Computed values

* molybdenum–silver neutral-atom pair in isolation, lowest electronic state found, classical scattering by the repulsive part of the potential, by centre-of-mass energy: scalar-relativistic PBE0 (remark: not checked against measurements) σ_m at 100 eV 4.86 Å², σ_m at 300 eV 3.11 Å², σ_m at 1000 eV 1.81 Å², σ_m at 3000 eV 0.981 Å²
* Cs4Au7Sn2 in No. 166, r2SCAN structure: LAK G/A (ballistic) across (0001) 0.193 ×10¹⁵ S/m², G/A (ballistic) across (10-10) 0.129 ×10¹⁵ S/m², G/A (ballistic) across (11-20) 0.126 ×10¹⁵ S/m², G/A (ballistic) across (10-11) 0.133 ×10¹⁵ S/m²
* H-covered Si(001)-2×1, reaction Ge2H6(g) + H* → GeH3* + GeH4(g) (exchange with a surface group; the molecule's Ge atom gives one of its own H atoms to the leaving group, and takes the surface's) at a surface Ge atom next to Ge, 2.36 nm² cell: r²SCAN+rVV10 (remark: not checked against measurements) adsorption energy before reaction (negative if bound) -0.35 eV, reaction energy ΔE, separated reactants → separated products -0.27 eV, energy change from separated reactants to products still adsorbed on the surface -0.47 eV, ΔE_des of the gaseous product 0.20 eV
* Sc(HO2)(OH)(H2O)4⁺ (aq), distorted pentagonal bipyramidal, singlet, ligand bound by 1 O and 1 OH, protonated at coordinated O; ligand, in any protonation state: peroxide: B3LYP-D4/C-PCM with no outer waters maximum harmonic vibrational wavenumber 3836 cm-1
* SiO2 in non-crystalline form, reaction Si-O + H2 → Si-H + H-O of one molecule with one Si-O bond, at one 1.63 Å bond picked as typical, with the attacked Si bonded to 4 O, and the leaving O to 2 Si at an angle of 142° to the bond: rev-vdW-DF2 on r²SCAN+rVV10 geometries (remark: not checked against measurements; a learned potential made the glass) energy of the pre-reaction complex relative to the gas-phase molecule and the bare glass -0.13 eV
* Co in No. 225, pair of oxygen interstitials, 108-site supercell, 2.46 Å apart, sharing 2 host neighbours, each O beside 6 Co, parallel moments: r2SCAN meta-GGA O site moment, m(O) 0.20 μ_B
* gas-phase dissociative attachment (e + LaCl3(NH3) → NH3 + LaCl3⁻): ωB97M-V//ωB97X-D3(BJ) (remark: not checked against measurements) thermochemical threshold at 0 K -0.12 eV
* the reaction BBB* → B2* + B* on Mo(321): harmonic transition-state theory on r²SCAN+rVV10//rev-vdW-DF2 (remark: the same calculation in rev-vdW-DF2 missed its lab check on barriers) decadic logarithm of the forward rate coefficient in s⁻¹ at 200 °C 0.5, decadic logarithm of the forward rate coefficient in s⁻¹ at 300 °C 2.8, decadic logarithm of the forward rate coefficient in s⁻¹ at 400 °C 4.4, log10 of the backward rate constant in site⁻¹ s⁻¹ at 300 °C and unit coverages 6.9
* HCHO(a) → HCO(a) + H(a) on the (110) face of CsCl-prototype RuSi terminated by both Ru and Si: rev-vdW-DF2 (remark: not checked against measurements) reaction energy relative to isolated adsorbed species, without coadsorbate interactions 0.10 eV
* otherwise hydrogen-terminated Si(001) 2x1 surface with rebonded SB-type steps, reaction SiH4(g) → SiH3* + H* (dissociative adsorption) at the two atoms of the upper terrace's last dimer (bare Si and bare Si), 4.73 nm² cell: transition-state theory on HSE06-D3(BJ)//r²SCAN+rVV10 (remark: r2SCAN+rVV10 missed its lab check on barriers) log10(rate/s⁻¹) per free site from the gas at 1 Torr, 400 °C 3.2, log10(rate/s⁻¹) per free site from the gas at 1 Torr, 600 °C 3.1, log10(rate/s⁻¹) per free site from the gas at 1 Torr, 800 °C 3.1, log10(rate/s⁻¹) per free site from the gas at 1 Torr, 1000 °C 3.2, common logarithm of the rate constant in s⁻¹ for the adsorbed reactant to cross the barrier at 400 °C 9.2, common logarithm of the rate constant in s⁻¹ for the adsorbed reactant to cross the barrier at 600 °C 9.6
* amorphous In-Ga-Zn oxide (In:Ga:Zn = 1:3:6), O atom (bonded to 1 In and 2 Ga; to 1 In, 2 Ga and 1 Zn without the defect; 2.93 Å from the defect) at an O vacancy holding one H (charge -1; as H on metal; the missing O was bonded to 1 Ga and 3 Zn; nearest metals Zn at 1.4 Å, Zn at 1.4 Å, Zn at 1.6 Å, Zn at 3.4 Å and Zn at 3.4 Å): HSE06 on r²SCAN geometries (remark: such values missed their lab check; a learned potential made the glass; metals trap two of the electrons, and in HSE06 such forms are almost never as stable as charge +1) ¹⁷O NMR quadrupolar coupling parameter C_Q 4.01 MHz
* titanium–antimony neutral-atom pair in isolation, lowest electronic state found, relative to the separate atoms: scalar-relativistic Hartree-Fock (remark: not checked against measurements) interatomic potential at 2 Å 4.492 eV, interatomic potential at 2.2 Å 1.967 eV, interatomic potential at 2.4 Å 0.703 eV
* C-type Y2O3, Ce on the Y site, on the 8a site with 6 O neighbours at a mean 2.28 Å: HSE06 hybrid DFT d_min(Ce–O), q = +1 2.24 Å, Ce displacement from the ideal lattice site, charge state +1 0.00 Å, d_min(Ce–O), q = 0 2.37 Å, Ce displacement from the ideal lattice site, charge state 0 0.00 Å, d_min(Ce–O), q = -1 2.38 Å, Ce displacement from the ideal lattice site, charge state -1 0.13 Å
* am-InGaZnO4, O atom (bonded to 1 In and 2 Ga; 2.52 Å from the defect) at an O vacancy holding one H (charge -1; as H on metal; the missing O was bonded to 3 In and 1 Ga; nearest metals Ga at 2.0 Å, Ga at 2.2 Å, In at 2.3 Å, In at 2.3 Å and In at 2.9 Å): LAK on r²SCAN geometries (remark: such values missed their lab check; a learned potential made the glass; metals trap two of the electrons, and in HSE06 such forms are almost never as stable as charge +1; includes a lasting rearrangement of the glass) ¹⁷O NMR quadrupolar coupling parameter C_Q 6.25 MHz
* wurtzite AlN with 8.33% La on the cation sublattice, (0001) film at +2% biaxial strain, one quasi-random Al44La4N48 cell, lowest unconstrained path found for polarization reversal in 48 formula units: r2SCAN meta-GGA (remark: not checked against measurements) polarisation switching barrier 55.1 meV per formula unit
* SrAg2Ge2 in I4/mmm, r2SCAN structure: HSE06 + Boltzmann transport with a constant mean free path (remark: the same calculation in r2SCAN missed its lab check) 1/(e·abs(mean R_H)) at 295 K 21.9 ×10²² cm⁻³, Hall-effect mobility at 295 K per nm of carrier mean free path 0.177 cm²/(V s)
* the gas-phase reaction SiCl4(SMe2) → SiCl4 + Me2S: CCSD(T)//PBE0-D3(BJ) (remark: not checked against measurements; a ligand is only loosely held) bond strength as the dissociation enthalpy at T = 298 K 9.8 kJ/mol
* Langmuir–Hinshelwood step NH3* + I* → NH2* + HI* on the Si-terminated (10-11) plane of hexagonal-phase MoSi2: harmonic transition-state theory on rev-vdW-DF2 (remark: this method missed its lab check on barriers) log10 of the backward rate constant in site⁻¹ s⁻¹ at 300 °C and unit coverages 7.5
* transition state of the gas-phase oxidative addition Mo(CH2CHCH2)Cp(CO) + Si2H6 → Mo(CH2CHCH2)(SiH3)2Cp(CO), singlet path, step 1 of 2: ωB97X-D3(BJ) imaginary frequency magnitude 295 cm-1, Hirshfeld charge of the first reactant fragment 0.03 e
* P42/nmc HfO2 containing 3.12 cation% Si and non-compensating O vacancies on 3.12% of the O sublattice, stress-free, one quasi-random Hf31SiO62 cell: DFT (PBEsol) (remark: not checked against measurements) shortest pseudocubic lattice parameter 5.033 Å, intermediate pseudocubic lattice constant 5.035 Å, longest pseudocubic lattice constant 5.139 Å
* amorphous HfO2 with 6.7 OH per nm², reaction C5H13O3Si* + H2 → C5H14O3Si + H* at a full inhibitor layer of trimethoxy(propyl)silane (bound by Si(nPr)(OMe)3 + H* → SiC5H13O2* + CH4O; 2.5 per nm²), 1.19 nm² cell: r²SCAN+rVV10 (remark: this method missed its lab check on layers' densities and losses; a higher saddle may lie on the way; an approximate top, which may be no true saddle; an unconfirmed saddle; one patch of a glass that a learned potential made; the reference surface relaxed to a lower form; the saddle may be that of another motion) transition-state energy relative to the adsorbed state 1.61 eV, E_TS relative to the separated reactants 1.56 eV
* the gas-phase dissociative electron attachment e⁻ + Nb(NEt2)3 → Nb(NEt2)2 + NEt2⁻: B2GP-PLYP-D3(BJ)//ωB97X-D3(BJ) (remark: not checked against measurements) thermochemical threshold at 0 K 2.69 eV
* AlN(10-10) fully covered with Al–NH2 and N–H groups (one adsorbate per top-layer Al or N), band of the antisymmetric N-H stretch of weakly hydrogen-bonded NH2 bonded to Al (6 modes per cell) at the reacting site before the step N-H* + HfCl4 → N-HfCl3* + HCl, 0.9 nm² cell: r²SCAN+rVV10 average length of the stretching bonds 1.013 Å, k_∥ (Cartesian, interatomic, along the bond) 41.3 eV/Å²
* elementary step CHC* + * → C2* + H* on Rh(111): rev-vdW-DF2 (remark: not checked against measurements) reaction energy relative to isolated adsorbed species, without coadsorbate interactions 0.56 eV
* non-crystalline In–Ga–Zn oxide with [In]:[Ga]:[Zn] = 4:2:3, O atom (bonded to 2 In and 2 Ga; 2.98 Å from the defect) at an O vacancy (charge 0; the missing O was bonded to 1 In, 1 Ga and 1 Zn; nearest metals Ga at 1.5 Å, Zn at 1.6 Å, In at 2.1 Å, In at 3.2 Å and In at 3.4 Å): LAK on r²SCAN geometries (remark: such values missed their lab check; a learned potential made the glass; the sign means little, as η is near 1) ¹⁷O NMR quadrupolar coupling parameter C_Q 2.23 MHz
* wurtzite ZnO with 16.7% Cd on the cation sublattice, stress-free, one quasi-random Zn40Cd8O48 cell, single domain: r2SCAN meta-GGA (remark: not checked against measurements) elastic modulus C11 193 GPa, elastic modulus C12 123 GPa, elastic modulus C13 110 GPa, elastic modulus C33 195 GPa, elastic modulus C44 34 GPa
* the gas-phase ion-pair formation e⁻ + GaMe(hfac) → Ga(hfac)⁻ + CH3⁺ + e⁻, hfac: hexafluoroacetylacetonato: ωB97M-V//ωB97X-D3(BJ) (remark: not checked against measurements) thermochemical threshold at 0 K 9.29 eV
* bare Ru(0001), reaction [C2H3O2]* + AlMe2(OiPr) → Me* + [C2H3O2]AlMe(OiPr)* (AlMe2(OiPr) = isopropoxodimethylaluminium) at a full inhibitor layer of acetic acid (bound by AcOH → C2H3O2* + ½ H2; 7.6 per nm²), less one molecule per cell,, 1.57 nm² cell, gas at 10 Pa: transition-state theory on optB88-vdW//r²SCAN+rVV10 (remark: not checked against measurements; with estimated vibrations) Arrhenius activation energy of the reaction from the adsorbed state at 250 °C 0.46 eV, log10 of the rate constant from the adsorbed state in s⁻¹ at 250 °C 8.6, log10 of the reverse rate constant in s⁻¹ at 250 °C 0.3, log₁₀ of the forward reaction rate per surface site (s⁻¹) at 250 °C, back reaction ignored 2.4
* the reaction C2H6* → 2 CH3* on Si-terminated TiSi(210) (axes b < c < a): rev-vdW-DF2 (remark: this method missed its lab check) barrier height from the adsorbed reactant to the transition state 2.44 eV, apparent activation energy relative to the gas-phase reactant 2.08 eV
* elementary step SiCl(CH3)2* + * → Si(CH3)2* + Cl* on Ir(111): RPBE//rev-vdW-DF2 barrier height from the adsorbed reactant to the transition state 0.52 eV
* V3PN in Cmcm, (001) top surface, current in that plane and perpendicular to [100], single crystal with fully diffuse surfaces: r²SCAN + a Boltzmann size-effect model (remark: not checked against measurements; its bulk resistivity comes from a calculation that missed its lab check; the mean free path is too short for Boltzmann transport to be reliable) ρ(295 K) of a square wire, w = h = 5 nm 135 uOhm cm, ρ(295 K) of a square wire, w = h = 10 nm 113 uOhm cm, ρ(295 K) of a square wire, w = h = 20 nm 103 uOhm cm
* interstitial O2 in a-InGaZnO with In:Ga:Zn = 5:1:6, mean over sites beside voids: HISS (remark: a learned potential made the glass; not checked against measurements, and a related check on crystals missed) U_eff 0.50 eV